Computed values

A C atom (bonded to 2 C and O) of intact adsorbed acetylacetone (enol) on bare Si0.5Ge0.5(100), with buckled dimers (p(2×2)) (coverage 0.82 per nm²) was studied in r2SCAN on r2SCAN+rVV10 geometries (remark: one random arrangement of the alloy; less sure, as electrons probably drifted into a level that the hole pulls down), where its Bader charge of C with the core hole (hole charge included) equals -0.64 e and its gain in QTAIM electron population of the adsorbate due to the core hole (exaggerates the charge transfer) equals 0.34.
A Ga atom (bonded to 5 O at 1.88 to 2.17 Å) in amorphous In-Ga oxide (In:Ga = 1:2) (defect-free, quenched sample 5) was studied in r2SCAN with semicore states (remark: such values missed their lab check; a learned potential made the glass), where its ⁷¹Ga QCC (C_Q) equals 27.0 MHz.
Within PBEsol on r2SCAN geometries, one impact of a neutral 50 eV Xe atom on bare Si(100)-p(2×2) surface with asymmetric dimers (incident along the normal, aimed at a point 0.1 Å from the highest Si atom, on a line that passes 0.10 Å from Si at the top and 1.82 Å from Si 1.4 Å below the top, slab at 0 K) (remark: not checked against measurements; the slab is thin for this impact; not converged with the k-mesh; one trajectory, not a mean) is found to have an energy of the relaxed slab containing the Xe, plus the ejecta at rest, minus that of the untouched slab and the free projectile of 12.21 eV.
A Zn atom (bonded to 4 O; 3.73 Å from the defect) at an O vacancy (charge +2; the missing O was bonded to 1 In and 2 Ga; nearest metals Ga at 1.8 Å, In at 2.4 Å, Ga at 2.7 Å, Ga at 3.2 Å and In at 3.6 Å) in a-InGaZnO (In:Ga:Zn = 1:1:2) was studied in LAK on r2SCAN geometries (remark: such values missed their lab check; a learned potential made the glass), where its ⁶⁷Zn quadrupole coupling constant (C_Q) equals 30.9 MHz.
A Ga atom (neighbours O at 1.82, 1.85, 1.96 and 1.97 Å; nearest metal Ga at 3.14 Å; 3.32 Å from the defect) at an O vacancy (charge +2; the missing O was bonded to 3 Ga; nearest metals Ga at 1.6 Å, Ga at 2.5 Å, Ga at 2.7 Å, Ga at 3.2 Å and Ga at 3.3 Å) in Ga2O3 with an amorphous structure was studied in r2SCAN ΔSCF (remark: not checked against measurements; a learned potential made the glass; without the cell's charged background, about 0.2 eV higher per unit of positive charge), where its XPS chemical shift ΔEb of the Ga 2p level relative to its mean in the defect-free film equals 0.61 eV.
Within r2SCAN, a B antisite on the N site in h-BN (No. 194) (net spin 1 μB at charge -1 and 0 μB at charge -2) (remark: such energies were too low in their lab check) is found to have a Franck-Condon photoionization energy for electron release from charge -2 of 1.82 eV and a classical (Franck-Condon) emission energy for radiative hole capture at charge -2 of 2.97 eV.
The reaction N-TaCl4* + N2H4 → N-TaCl3(NHNH2)* + HCl (co-reactant's ligand exchange; following N-H* + TaCl5 → N-TaCl4* + HCl; the grafted Ta is bonded to one N of the surface; one surface proton has also moved) on β-Si3N4(0001) surface with 6.0 NH2/nm² and 6.0 NH/nm² (1.50 nm² cell) was studied in transition-state theory on RPBE//r2SCAN+rVV10 (remark: r2SCAN+rVV10 missed its lab check on barriers; a higher saddle may lie on the way; other bonds change too; the products lie above the transition state; this method's largest rise lies between other states), where its log10 of the first-order rate constant in s⁻¹ for barrier crossing from the adsorbed state at 400 °C equals 1.8.
Within r2SCAN+rVV10, the reaction ZnEt2 → ZnEt* + Et* (dissociative adsorption) on InAs(110) surface, no adsorbates or surface termination groups (1.57 nm² cell) (remark: not checked against measurements) is found to have an adsorption energy before reaction (negative if bound) of -1.01 eV, an E(product) − E(separated reactants) of -1.21 eV and a reaction energy for the lowest-energy site found, from separated reactants to product of -1.33 eV.
Within r2SCAN ΔSCF on r2SCAN+rVV10 geometries, a surface Zn atom (bonded to 3 O, and to O of the adsorbate; level with the adsorbate-free surface's top heavy atom; Zn-O 1.90 to 1.99 Å, Zn-adsorbate O 1.98 Å) beside reacted HCOOH (split into CHO2 (on Zn) and H (on O)) on bare wurtzite ZnO(10-10) (coverage 0.75 per nm²) (remark: other products may be lower) is found to have a ΔBE(Zn 2p3/2) vs. the substrate peak of 0.02 eV, an initial-state contribution to the substrate-referenced zinc 2p3/2 binding-energy shift of -0.21 eV and a relaxation contribution to the Zn 2p3/2 chemical shift with respect to the substrate peak of 0.23 eV.
an interstitial Ge atom close to the interface of HfO2/SiO2 with Si0.75Ge0.25(001) pseudomorphically strained to Si (0.9 Å into the Si0.75Ge0.25 from interface 4, the lower (001) face of Si0.75Ge0.25 against SiO2, bonded to 3 O at charge +2, bonded to 2 Si at charge -1) was studied in r2SCAN (remark: one site in one model; shallow levels aren't counted), where its lowest-energy charge state over the entire Si0.75Ge0.25 bandgap equals 0.00 e.
An H atom (neighbours In at 1.77 Å (which has 4 O), In at 2.05 Å (5 O), Zn at 2.22 Å (4 O); nearest O at 2.45 and 2.79 Å) at an O vacancy holding one H (charge +1; as H on metal; the missing O was bonded to 2 In and 2 Zn; nearest metals In at 1.8 Å, In at 2.1 Å, Zn at 2.4 Å, Zn at 2.7 Å and Zn at 2.9 Å) in a-InGaZnO (In:Ga:Zn = 5:1:6) was studied in LAK on r2SCAN geometries (remark: such values missed their lab check, which had only other elements; a learned potential made the glass; includes a lasting rearrangement of the glass), where its C_Q(²H) equals 0.059 MHz and its η (EFG) equals 0.40.
a short-circuited Ru(0001)/ZrO2(111)/Ru(0001) capacitor with a polar Pca2_1 film (6 cation planes thick, hcp Ru strained to fit the film, abrupt single-domain model, polarization counted from cubic fluorite, with 1/2 O removed and 1/2 F added for each outermost cation at its top interface, polarized away from the top interface) was studied in RPBE on r2SCAN+rVV10 geometries (remark: not checked against measurements), where its E⊥ in the film (normal to the film plane, negative if opposing P) equals 2.9 MV/cm.
the reactant complex of the gas-phase reaction Ru(cymene) + C6H5OH → RuH(OC6H5)(cymene) (triplet; second reactant: a molecular model of a phenolic hydroxyl; surface modeled: an oxidised carbon mask, or a resist; cymene: p-cymene) was studied in ωB97X-D3(BJ), where its Ru-C distance (shortest additional bond between the two reactants) equals 2.15 Å, its Ru-C Mayer bond order (shortest additional bond between the two reactants) equals 0.44, its Ru-C distance (longest additional bond between the two reactants) equals 2.26 Å, its Ru-C Mayer bond order (longest additional bond between the two reactants) equals 0.52, its Σq_Hirshfeld (atoms of reactant 1) equals 0.17 e and its α minus β electron population on the first reactant's atoms equals 1.28.
Within PBE0-D3(BJ)//ωB97X-D3(BJ), the gas-phase dissociative ionization e⁻ + W(C2Me2)(CO)5 → W(C2Me2)(CO)4 + CO⁺ + 2 e⁻ (C2Me2: 2-butyne) (remark: not checked against measurements) is found to have a thermochemical reaction threshold ΔE(0 K) of 14.84 eV.
Si+Ce co-substituted Hf0.5Zr0.5O2 with the tetragonal P42/nmc structure (cation-site fractions: 3.12% Si, 3.12% Ce) (stress-free, one quasi-random Hf15Zr15SiCeO64 cell) was studied in r2SCAN+rVV10 (remark: the tetragonal cell is distorted, and is tetragonal only on average), where its effective CN of Ce equals 7.7, its average bond distance of Ce to its bonded neighbors equals 2.309 Å, its effective CN of O equals 3.1 and its average bond distance of O to its bonded neighbors equals 2.109 Å.
One impact of a neutral 25 eV F atom on monolayer of MoS2 (incident along the normal, aimed at a point 0.1 Å from the highest Mo atom, on a line that passes 1.77 Å from S at the top and 1.80 Å from S at the top, slab at 0 K) was studied in r2SCAN molecular dynamics (remark: one trajectory, not a mean), where its kinetic energy of all atoms neither sputtered nor reflected at the end of the run (688 fs) equals 7.04 eV, its end-of-run PE gain (after 688 fs) equals 7.04 eV and its total energy absorbed by the damping that represents the bulk at the final time of 688 fs equals 3.57 eV.
a single Nb adatom on bare AlN(10-10) was studied in transition-state theory on HSE06//r2SCAN+rVV10 with r2SCAN+rVV10's prefactor (remark: the same calculation in r2SCAN+rVV10 missed its lab check on barriers; assumes that the spin changes freely along the path; functionals disagree on its spin), where its surface-diffusion hop rate per path, second-lowest-barrier direction, 25 °C equals 2.7e-24 s⁻¹, its surface-diffusion hop rate per path, second-lowest-barrier direction, 100 °C equals 6.6e-17 s⁻¹, its surface-diffusion hop rate per path, second-lowest-barrier direction, 250 °C equals 1.8e-08 s⁻¹ and its surface-diffusion hop rate per path, second-lowest-barrier direction, 400 °C equals 0.00084 s⁻¹.
Within r2SCAN+rVV10, ZrSSe on SnS2 with the Se plane at the interface (Se-Zr-S upward), sliding from AbC AcB to AbC BaC stacking (sites lettered from the bottom, anions in capitals, strained to a common lattice) (remark: not checked against measurements) is found to have an interlayer binding energy per area in AbC BaC stacking of 16.49 meV/Å², a sliding barrier out of AbC BaC stacking of 19.56 meV per unit cell, a sliding barrier per unit area out of AbC BaC stacking of 1.657 meV/Å², a sliding barrier out of AbC AcB stacking of 10.01 meV per unit cell and a peak shear stress τ_max, sliding from the AbC BaC stacking of 366 MPa.
Within r2SCAN, an O atom (bonded to 2 In, 1 Ga and 1 Zn; to 1 In, 1 Ga and 1 Zn without the defect; 3.95 Å from the defect) at interstitial H (charge -1; as H on metal; nearest metals Ga at 1.7 Å, Ga at 1.8 Å, Ga at 2.6 Å, Zn at 2.7 Å and In at 3.1 Å) in a-InGaZnO (In:Ga:Zn = 1:4:1) (remark: not checked against measurements; a learned potential made the glass; usually not the lowest form at this charge; without the cell's charged background, about 0.2 eV higher per unit of positive charge; with the core hole its sign may differ) is found to have an O 1s BE shift (initial state only) vs. mean O BE of the defect-free film of 0.23 eV and an initial-state chemical shift of the O 1s XPS binding energy from the same atom's defect-free value of 0.25 eV.
an added sulfur atom in amorphous Ti42Si8N50 (mean over cells, without zero-point energy) was studied in RPBE on rescaled r2SCAN geometries (remark: not checked against measurements; the glass itself settled at a site, which makes this unsure; a most stable site has a host atom moved to another place, and a lower one may have been missed; a cell of the glass isn't fully settled; a site's energy may be too low, if the glass itself settled; a learned potential made the glass), where its solution energy per atom at the most stable site relative to triplet S2 gas equals -2.12 eV.
A complex of Mg replacing In and Ga replacing In in bixbyite In2O3 (No. 206) (charge 0, spin 1/2, on the In site with 6 O at a mean 2.18 Å and the In site with 6 O at a mean 2.19 Å, about C1 symmetry, nucleus: O with 1 Mg at 2.09 Å and 3 In at 2.18 to 2.29 Å, 2.58 Å from the atom with the most spin) was studied in HSE06 (remark: a lower, rearranged state exists), where its Np↑ − Np↓ in the atom's PAW sphere equals 0.128 electrons.
Vacancy-mediated migration of Ca in Ti3SiC2 (No. 194) (on Si's site, paired with a vacancy of Si) was studied in r2SCAN, where its calcium Bader net charge in the minimum-energy state equals 0.92 e, its magnetic moment of Ca in the lowest-energy state equals 0 μB, its defect relaxation volume in the ground state equals 10.2 Å³, its shortest Ca-Ti distance in the lowest-energy state equals 2.80 Å, its shortest Ca-Si distance in the lowest-energy state equals 3.05 Å and its shortest Ca-C distance in the lowest-energy state equals 3.61 Å.
A complex of Mg replacing Al and Hf replacing Al in α-Al2O3 (charge +1, spin 1/2, about C1 symmetry, nucleus: Al with 6 O at 1.85 to 1.95 Å, 3.28 Å from the atom with the most spin) was studied in HSE06, where its site spin magnetisation (Voronoi-cell integration) equals -0.001 electrons, its integrated s spin density inside the atomic PAW sphere equals -0.001 electrons and its Np↑ − Np↓ in the atom's PAW sphere equals -0.001 electrons.
A complex of N replacing O and C replacing O in monoclinic ZrO2 (No. 14) (charge 0, spin 1/2, on the O site with 4 Zr at a mean 2.21 Å and the O site with 3 Zr at a mean 2.09 Å, about C1 symmetry, nucleus: Zr with 6 O at 2.07 to 2.31 Å and 1 C at 2.41 Å, 3.69 Å from the atom with the most spin) was studied in DD-PBE0 on HSE06 geometries (remark: this charge is never the stable one; the isotropic part is numerically unsure by about 3 MHz; the isotropic part lacks core polarization), where its isotropic component of the ⁹¹Zr hyperfine tensor equals -6.73 MHz.
Within r2SCAN with semicore states, an O atom (bonded to 3 Ga at 1.79 to 2.02 Å) in amorphous Ga-Zn oxide (Ga:Zn = 2:1) (defect-free, quenched sample 6) (remark: such values missed their lab check; a learned potential made the glass) is found to have a ¹⁷O quadrupolar coupling constant C_Q of 5.20 MHz.
Within HISS, Ge on Si's site near the interface of HfO2/SiO2 on Si(001) (1.2 Å into the amorphous SiO2 from interface 2, the first interface of SiO2 with HfO2, at a site bonded to 4 O) (remark: one site in one model; a metastable level in HSE06; includes a wider rearrangement of the stack; the same calculation in HSE06 missed its lab check) is found to have a trap energy ET − EV for the -1/-2 transition, referenced to the Si valence band of 0.19 eV.
Within DD-RSH-CAM, Ir replacing B in zinc-blende BP (No. 216) is found to have a d_min(Ir–P), q = +2 of 2.18 Å, a Δr(Ir) from the lattice site, q = +2 of 0.08 Å, a d_min(Ir–P), q = 0 of 2.15 Å, a Δr(Ir) from the lattice site, q = 0 of 0.28 Å, a d_min(Ir–P), q = -1 of 2.17 Å and a Δr(Ir) from the lattice site, q = -1 of 0.28 Å.
The etch step (*Ge)SiH3 + HF(g) → *GeH + SiH3F(g) (HF breaking the last Si-Ge back bond) on (111)-oriented germanium in which every top surface atom carries one H atom (1.25 nm² cell) was studied in RPBE//r2SCAN+rVV10 (remark: not checked against measurements), where its reactant adsorption energy (negative if bound) equals 0.02 eV, its overall reaction energy (isolated reactants to isolated products) equals -0.92 eV, its adsorbed product complex energy with respect to the isolated reactants equals -0.77 eV and its energy required to desorb the volatile reaction product equals -0.15 eV.
Within RPBE//r2SCAN+rVV10, the reaction Zr(C2H5)2* + F* + Zn(C2H5)2(g) → Zr(C2H5)3* + ZnF(C2H5)(g) at a top Zr atom (originally bonded to 6 F) on amorphous ZrF4 model (1.39 nm² cell) (remark: not checked against measurements; one site of one small amorphous model) is found to have a ΔE_uptake of the ligand of 2.16 eV.
An F atom (bonded to 5 Mg of the surface) of the adsorbed product of the step WF6 → WF5* + F* on bare MgO(100) (coverage 0.71 per nm²) was studied in HSE06 ΔSCF on r2SCAN+rVV10 geometries (remark: its lab check passed, but had no case like this; the product may have lower forms), where its F 1s core-level binding energy (CLBE, from the surface's pre-adsorption vacuum level, aligned to one measured peak) equals 690.09 eV.
the gas-phase conversion of Zn(C2H5)2 to Zn(C2H5)(OOH) via protonolysis by H2O2 with release of C2H6 was studied in transition-state theory with Eckart tunneling on ωB97M-V//ωB97X-D3(BJ) (remark: this method missed its lab check on rates), where its log10 of the high-pressure-limit rate constant (cm³ molecule⁻¹ s⁻¹) at 100 °C equals -21.9, its log10 of the high-pressure-limit rate constant (cm³ molecule⁻¹ s⁻¹) at 200 °C equals -20.4, its log10 of the high-pressure-limit rate constant (cm³ molecule⁻¹ s⁻¹) at 300 °C equals -19.4 and its log10 of the high-pressure-limit rate constant (cm³ molecule⁻¹ s⁻¹) at 400 °C equals -18.6.
Within r2SCAN+rVV10, a free-standing (001) film of 6 cation layers cut from monoclinic (P21/c) ZrO2 (2×1 cell, bare, doped with 1 Ge for Zr per 54 Å² cell, dopants in the middle layers) (remark: not checked against measurements; the doped film is only metastable) is found to have an energy to incorporate germanium from rutile-structured GeO2 while expelling monoclinic ZrO2 of 0.632 eV per Ge and a magnitude of the doping-induced change in the vacuum-level step of 0.16 eV.